Calculated properties

r2SCAN run on SnSi3 (space group Pm-3m) finished: density = 4.63 g/cm3, formation energy with respect to competing phases = 845 meV/atom, cohesive energy of the solid = 3.47 eV per atom, density of states at the Fermi level = 0.39 per eV per atom
r2SCAN run on B₆GaO₁₈ScSr₆ (space group R3̄) finished: density = 4.33 g/cm3, formation energy with respect to competing phases = -11 meV/atom, cohesive energy of the solid = 6.35 eV per atom
r2SCAN+rVV10 run on TaSb2 (space group C2/m) finished: density = 10.43 g/cm3, formation energy with respect to competing phases = -66 meV/atom, cohesive energy of the solid = 4.79 eV per atom, density of states at the Fermi level = 0.11 per eV per atom
r2SCAN run on ClCs₃S (space group Pnma) finished: density = 3.62 g/cm3, formation energy with respect to competing phases = 31 meV/atom, cohesive energy of the solid = 2.87 eV per atom